DFT results

formula  space group  system  theory  electronic DOS in a window of about ±0.2 eV centered on the Fermi energy [states/eV per atom]
TiTaMo6  P4/mmm  at 6 GPa  rSCAN  0.538